First-principles data

trigonal BiGaSbO6 (#163)
functional: DFT (r2SCAN)
volume-normalized absorption cross section of a small nanosphere in water (400–700 nm): 14 μm²/μm³
volume-normalized absorption cross section of a small nanosphere in water (700–1350 nm): 10 μm²/μm³

orthorhombic NaCuMnSe2S (#63)
functional: DFT (r2SCAN)
ΔE_f: -0.74 eV per atom

MoPt2-type WPt2
functional: DFT (r2SCAN)
⟨q_Bader⟩(W): 1.18 e
⟨q_Bader⟩(Pt): -0.59 e

tetragonal LaY2ZrO (#123)
functional: DFT (r2SCAN)
volume-normalized absorption cross section of a small nanosphere in water (400–700 nm): 20 μm²/μm³
volume-normalized absorption cross section of a small nanosphere in water (700–1350 nm): 5.0 μm²/μm³